Computed values

K3ScBr6 (P21/c) by DFT-HSE06 -> energy of formation -1.9 eV per atom
Li3Ca3Cu2P2 (R3m, No. 160) by DFT-PBE -> volume 20 Å³ per atom
hBN with C on B(0,1) B(1,2) N(0,1) N(1,2) and O on N(-1,1) and Be on B(-1,1) at (+1, 0)% strain by ΔSCF with r²SCAN (spin-purified singlet) -> zero-phonon line 2.820 eV
InP containing 1.2×10¹⁵ cadmium atoms per cm³ and subjected to +0.4% strain by VASP (r²SCAN) -> binding energy 44.6 meV, rms radius 2.35 nm, freeze-out temperature 82.0 K
Ca4Cu8H (Pm, No. 6), spin-restricted by DFT-r2SCAN -> volume 17 Å³ per atom
Pd9Tl2Pb (I4mm, No. 107) by DFT-r2SCAN -> net moment 0.0 μB per atom
B2 rhodium aluminide (Pm-3m, No. 221), (210) surface plane by DFT-PBE -> surface energy 2.1 J/m²
AcB3O6 (C2/c, No. 15) by DFT-HSE06 -> theoretical band gap 7.2 eV
GdHI (P-6m2, No. 187) by DFT-r2SCAN -> density 7.13 g/cm³, energy above competing phases 257 meV/atom, cohesive energy 3.43 eV/atom, states at Fermi level 0.57 per eV per atom
MoS2–WS2 mixed crystal with 20% WS2 and Nb impurities at a density of 10^20.26 cm⁻³ (growth conditions: 1100 °C, anion share 0.9) by VASP (PBEsol with hybrid band edges) -> log10 of the holes per cm³ 19.33, acceptor level 0.179 eV, log10 of the solubility per cm³ 20.56, supersaturation -0.372 eV
crystal of GaSe grown at anion share 1 and a temperature of 740 °C, with cadmium doping of 10^19.9 per cm³ by VASP (PBEsol) -> log10 of the holes per cm³ 19.71, log10 of the compensating charge per cm³ 19.06, supersaturation 0.641 eV
InAs4O6I (P6/mmm, No. 191) by DFT-HSE06 -> theoretical least direct gap 4.15 eV
KTa3N5 (Cmcm, No. 63) by DFT-PBE -> net moment 0.0 μB per atom
Cu3Ga4Al (R-3m, No. 166) by DFT-r2SCAN -> density 6.80 g/cm³, cohesive energy 3.44 eV/atom, states at Fermi level 0.22 per eV per atom
La3Te2I2 (R-3m, No. 166) by vdW-DF3-opt2 -> energy of formation -1.5 eV per atom
La4Ir16B16H (P-4, No. 81), spin-restricted by DFT-r2SCAN -> density 13.37 g/cm³, cohesive energy 6.83 eV/atom, states at Fermi level 0.239 per eV per atom